DFT results

PET-OMat-S (machine-learned potential) gives CoNi4Cu2 (space group C2/m) a G_VRH of 81.03 GPa, a VRH-averaged elastic modulus E of 212.3 GPa, a νH of 0.310, a longitudinal sound speed in the polycrystalline material of 5.706 km s⁻¹, a vt (polycrystal) of 2.993 km s⁻¹ and a Debye temperature (elastic) of 447.6 K.

MACE-MPA-0 (machine-learned potential) predicts that Pd6Ta7 (space group R-3m, No. 166) has a G_VRH of 77.60 GPa, a VRH-averaged elastic modulus E of 209.3 GPa, an elastic constant C11 of 375.5 GPa, an elastic constant C12 of 186.2 GPa, an elastic constant C13 of 153.4 GPa and an elastic constant C33 of 345.9 GPa.

PET-OMat-S (machine-learned potential) gives Cd4STe3 (space group Pm-3m, No. 221) a G_VRH of 23.14 GPa, a VRH-averaged elastic modulus E of 60.02 GPa, an elastic constant C11 of 89.64 GPa, an elastic constant C12 of 29.13 GPa, an elastic constant C44 of 19.32 GPa and a νH of 0.297.

GGA-PBEsol gives MgHg5S6 (space group C222) a G_VRH of 15.82 GPa, a VRH-averaged elastic modulus E of 43.58 GPa, a νH of 0.378, a longitudinal sound speed in the polycrystalline material of 3.452 km s⁻¹, a vt (polycrystal) of 1.530 km s⁻¹ and a Debye temperature (elastic) of 175.9 K.

MACE-MPA-0 (machine-learned potential) gives LuAg2O4 (space group I41/a) a G_VRH of 56.52 GPa, a VRH-averaged elastic modulus E of 150.9 GPa, an elastic constant C11 of 239.6 GPa, an elastic constant C12 of 108.1 GPa, an elastic constant C13 of 99.95 GPa and an elastic constant C33 of 279.2 GPa.

PET-MAD-S 1.6 (machine-learned potential) gives AgCd2MgTe4 (space group Ama2, No. 40) a G_VRH of 8.86 GPa, a VRH-averaged elastic modulus E of 24.69 GPa, a νH of 0.393, a longitudinal sound speed in the polycrystalline material of 3.072 km s⁻¹, a vt (polycrystal) of 1.289 km s⁻¹ and a Debye temperature (elastic) of 134.3 K.

PET-OMat-S (machine-learned potential) predicts that K2BaCd2Se4 (space group C2/m) has a G_VRH of 8.80 GPa, a VRH-averaged elastic modulus E of 22.58 GPa, a νH of 0.284, a longitudinal sound speed in the polycrystalline material of 2.678 km s⁻¹, a vt (polycrystal) of 1.471 km s⁻¹ and a Debye temperature (elastic) of 150.2 K.

SevenNet-0 (machine-learned potential) gives CaPdAl2Ge (space group I4mm) a G_VRH of 15.77 GPa, a VRH-averaged elastic modulus E of 44.06 GPa, an elastic constant C11 of 81.73 GPa, an elastic constant C12 of 52.29 GPa, an elastic constant C13 of 72.32 GPa and an elastic constant C33 of 129.1 GPa.

PET-OMat-S (machine-learned potential) predicts that Al4CdP4Te (space group R3m, No. 160) has a G_VRH of 32.66 GPa, a VRH-averaged elastic modulus E of 84.57 GPa, an elastic constant C11 of 120.0 GPa, an elastic constant C12 of 41.92 GPa, an elastic constant C13 of 38.22 GPa and an elastic constant C33 of 142.2 GPa.

SevenNet-0 (machine-learned potential) predicts that Au3La4Li (space group Pmm2, No. 25) has a G_VRH of 7.15 GPa, a VRH-averaged elastic modulus E of 20.52 GPa, a νH of 0.434, a longitudinal sound speed in the polycrystalline material of 2.695 km s⁻¹, a vt (polycrystal) of 0.921 km s⁻¹ and a Debye temperature (elastic) of 102.2 K.

SevenNet-l3i5 (machine-learned potential) predicts that Ge5NiRu4 (space group C2/m, No. 12) has a G_VRH of 17.51 GPa, a VRH-averaged elastic modulus E of 51.12 GPa, a νH of 0.460, a longitudinal sound speed in the polycrystalline material of 4.881 km s⁻¹, a vt (polycrystal) of 1.326 km s⁻¹ and a Debye temperature (elastic) of 187.9 K.

PET-OMat-S (machine-learned potential) gives GeMg3Sc2 (space group Pm, No. 6) a G_VRH of 29.67 GPa, a VRH-averaged elastic modulus E of 74.32 GPa, a νH of 0.253, a longitudinal sound speed in the polycrystalline material of 5.408 km s⁻¹, a vt (polycrystal) of 3.112 km s⁻¹ and a Debye temperature (elastic) of 371.4 K.

PET-OMat-S (machine-learned potential) predicts that Ag3Ta (space group P-6m2, No. 187) has a G_VRH of 26.33 GPa, a VRH-averaged elastic modulus E of 73.08 GPa, an elastic constant C11 of 157.5 GPa, an elastic constant C12 of 121.8 GPa, an elastic constant C13 of 65.68 GPa and an elastic constant C33 of 164.2 GPa.

PET-OMAD-S (machine-learned potential) predicts that Al6IrRhTa4 (space group P-3m1, No. 164) has a G_VRH of 98.37 GPa, a VRH-averaged elastic modulus E of 248.6 GPa, an elastic constant C11 of 292.7 GPa, an elastic constant C12 of 93.22 GPa, an elastic constant C13 of 123.2 GPa and an elastic constant C33 of 316.2 GPa.

PET-MAD-S 1.6 (machine-learned potential) predicts that AgF6GeTl (space group F-43m, No. 216) has a G_VRH of 10.43 GPa, a VRH-averaged elastic modulus E of 29.23 GPa, an elastic constant C11 of 74.39 GPa, an elastic constant C12 of 36.73 GPa, an elastic constant C44 of 6.87 GPa and a νH of 0.401.

rev-vdW-DF2 gives AlS (space group P-3m1) a G_VRH of 19.74 GPa, a VRH-averaged elastic modulus E of 49.58 GPa, an elastic constant C11 of 108.9 GPa, an elastic constant C12 of 29.20 GPa and an elastic constant C13 of 11.01 GPa.

PET-OMat-S (machine-learned potential) gives TiCuNiGa (space group F-43m) a G_VRH of 46.37 GPa, a VRH-averaged elastic modulus E of 126.2 GPa, an elastic constant C11 of 173.0 GPa, an elastic constant C12 of 140.0 GPa, an elastic constant C44 of 89.77 GPa and a νH of 0.361.

PET-OMAD-S (machine-learned potential) predicts that BaIrRhSn2 (space group I-4m2, No. 119) has a G_VRH of 35.05 GPa, a VRH-averaged elastic modulus E of 91.17 GPa, an elastic constant C11 of 130.1 GPa, an elastic constant C12 of 57.17 GPa, an elastic constant C13 of 57.10 GPa and an elastic constant C33 of 92.79 GPa.

GFN1-xTB (tight binding) predicts that Ag6Cu (space group R-3) has a G_VRH of 18.21 GPa, a VRH-averaged elastic modulus E of 51.73 GPa, an elastic constant C11 of 137.8 GPa, an elastic constant C12 of 96.47 GPa, an elastic constant C13 of 91.17 GPa and an elastic constant C33 of 144.2 GPa.

PET-OMAD-S (machine-learned potential) predicts that C2NbTa (space group C2/m, No. 12) (C2/m site ordering) has a G_VRH of 146.6 GPa, a VRH-averaged elastic modulus E of 376.4 GPa, a highest phonon frequency at q = 0 for the cell used in the calculation of 688.0 cm^-1, a relative energy vs. Cm ordering of 1.079 meV atom⁻¹, a νH of 0.284 and a longitudinal sound speed in the polycrystalline material of 6.567 km s⁻¹.

SevenNet-l3i5+D3(BJ) (machine-learned potential) predicts that Zr2N2O (space group I4/mmm) has a G_VRH of 29.36 GPa, a VRH-averaged elastic modulus E of 82.54 GPa, a highest phonon frequency at q = 0 for the cell used in the calculation of 789.7 cm^-1, a νH of 0.406, a longitudinal sound speed in the polycrystalline material of 6.663 km s⁻¹ and a vt (polycrystal) of 2.655 km s⁻¹.

SevenNet-l3i5 (machine-learned potential) predicts that La2O6PbSr (space group R-3, No. 148) has a G_VRH of 37.61 GPa, a VRH-averaged elastic modulus E of 96.01 GPa, an elastic constant C11 of 163.5 GPa, an elastic constant C12 of 71.97 GPa, an elastic constant C13 of 26.40 GPa and an elastic constant C33 of 102.0 GPa.

DFT-LDA predicts that F6InIr (space group R-3, No. 148) has a G_VRH of 23.74 GPa, a VRH-averaged elastic modulus E of 63.87 GPa, an elastic constant C11 of 92.98 GPa, an elastic constant C12 of 47.05 GPa and an elastic constant C13 of 62.24 GPa.

PET-OMat-S (machine-learned potential) gives Np2S5 (space group P4_2/nmc, No. 137) a G_VRH of 32.23 GPa, a VRH-averaged elastic modulus E of 85.03 GPa, an elastic constant C11 of 147.9 GPa, an elastic constant C12 of 61.87 GPa, an elastic constant C13 of 46.47 GPa and an elastic constant C33 of 110.9 GPa.

CHGNet 0.3.0 (machine-learned potential) gives O4TiW (space group Pnna, No. 52) a G_VRH of 57.72 GPa, a VRH-averaged elastic modulus E of 156.0 GPa, a highest phonon frequency at q = 0 for the cell used in the calculation of 645.1 cm^-1, a νH of 0.351, a longitudinal sound speed in the polycrystalline material of 5.716 km s⁻¹ and a vt (polycrystal) of 2.739 km s⁻¹.

PET-OMat-S (machine-learned potential) predicts that GdPt3Ge (space group P4mm) has a G_VRH of 54.94 GPa, a VRH-averaged elastic modulus E of 143.9 GPa, an elastic constant C11 of 184.1 GPa, an elastic constant C12 of 78.49 GPa, an elastic constant C13 of 97.87 GPa and an elastic constant C33 of 227.8 GPa.

EAM (force field) predicts that CoPtNi2 (space group I-4m2) has a G_VRH of 62.82 GPa, a VRH-averaged elastic modulus E of 170.7 GPa, an elastic constant C11 of 243.0 GPa, an elastic constant C12 of 178.1 GPa, an elastic constant C13 of 179.2 GPa and an elastic constant C33 of 251.1 GPa.

r2SCAN+D3(BJ) gives C4H12F2CuN20 (space group P4nc, No. 104) a G_VRH of 17.01 GPa, a VRH-averaged elastic modulus E of 42.60 GPa, an elastic constant C11 of 65.93 GPa, an elastic constant C12 of 37.92 GPa, an elastic constant C13 of 16.04 GPa and an elastic constant C33 of 26.66 GPa.

MACE-MPA-0 (machine-learned potential) predicts that CoNi3Fe4 (space group R3m) has a G_VRH of 46.03 GPa, a VRH-averaged elastic modulus E of 125.9 GPa, an elastic constant C11 of 257.4 GPa, an elastic constant C12 of 113.7 GPa, an elastic constant C13 of 94.63 GPa and an elastic constant C33 of 304.3 GPa.

SevenNet-l3i5 (machine-learned potential) predicts that N5Ta2V3 (space group P-6m2, No. 187) has a G_VRH of 54.39 GPa, a VRH-averaged elastic modulus E of 154.0 GPa, an elastic constant C11 of 442.5 GPa, an elastic constant C12 of 295.1 GPa, an elastic constant C13 of 139.9 GPa and an elastic constant C33 of 713.2 GPa.

PET-OMat-S (machine-learned potential) gives Cu5Pd2Pt7W2 (space group I-42m, No. 121) a G_VRH of 59.85 GPa, a VRH-averaged elastic modulus E of 164.2 GPa, an elastic constant C11 of 309.6 GPa, an elastic constant C12 of 155.0 GPa, an elastic constant C13 of 183.3 GPa and an elastic constant C33 of 261.5 GPa.

MACE-MPA-0 (machine-learned potential) predicts that BaGe2Ni (space group Cmcm, No. 63) (keeping the CaNiGe2 lattice) has a G_VRH of 51.06 GPa, a VRH-averaged elastic modulus E of 135.4 GPa, a νH of 0.326, a longitudinal sound speed in the polycrystalline material of 5.124 km s⁻¹, a vt (polycrystal) of 2.602 km s⁻¹ and a Debye temperature (elastic) of 326.6 K.